Simulation summary

r²SCAN gives URuB (Pnma) (no spin) a formation energy of -0.26 eV/atom.